{"compound": "Y-Bi compound Y5Bi", "space_group": "No. 65", "method": "DFT (r2SCAN)", "absorptive part of the interband relative permittivity at 0.5 eV": 49, "absorptive part of the interband relative permittivity at 0.75 eV": 43, "absorptive part of the interband relative permittivity at 1 eV": 36, "absorptive part of the interband relative permittivity at 1.25 eV": 27, "absorptive part of the interband relative permittivity at 1.5 eV": 23, "absorptive part of the interband relative permittivity at 2 eV": 14}
{"compound": "Ca-Ir-Al compound CaIrAl2", "space_group": "No. 62", "method": "DFT (r2SCAN)", "absorptive part of the interband relative permittivity at 0.5 eV": 39, "absorptive part of the interband relative permittivity at 0.75 eV": 27, "absorptive part of the interband relative permittivity at 1 eV": 28, "absorptive part of the interband relative permittivity at 1.25 eV": 28, "absorptive part of the interband relative permittivity at 1.5 eV": 21, "absorptive part of the interband relative permittivity at 2 eV": 17}